With HSE06, we obtain for Ag on Si's site in diamond cubic Si (Fd-3m) (in its lowest form at each charge) (remark: the spin is unsure; it may have changed its form; a charge isn't stable at this strain) an ε(-1/-2) − E_VBM for the lowest-energy orientation under [110] uniaxial stress at -1% strain of 1.057 eV.

Calculations on Co on Ge's site in diamond-cubic Ge (Fd-3m) (in its lowest form at each charge) with HSE06 (remark: it may have changed its form) yield an ε(0/-1) − E_VBM for the lowest-energy orientation under [110] uniaxial stress at -1% strain of 0.015 eV.